Computed values

F₆MoZn, substitutional Fe on the Mo site (FeMo) in a sheet, on 1 of 4 sublattice sites / DFT (PBEsol) / theoretical ε(lowest unoccupied) − ε(highest occupied): 0.000 eV
AlCTi₂ (space group No. 166), neutral Ti vacancy defect (VTi), 28-atom supercell / mTASK / D(E) averaged from about 0.4 eV below to about 0.4 eV above EF: 0.413 states/eV per atom